compound  symmetry  theory  result
tetragonal Fe2Rh4InAl  P4/mmm  DFT (r2SCAN)  interband ε_2 averaged over 800–2500 nm 19
tetragonal NaCuGa2Se4  I-4  DFT (r2SCAN)  mean atomic volume 24.2 A^3/atom
cubic BaCu3Rh4O12  Im-3  r2SCAN+U  unscreened plasma energy of the conduction electrons 1.92 eV; first (lowest) plasmon energy 21.65 eV; solar absorptance of an opaque sample 67 %; luminous transmittance of a 10 nm thick film 40 %; interband ε_2 averaged over 800–2500 nm 6.6
monoclinic BaFe2F8  C2  r2SCAN+U  compression modulus 63 GPa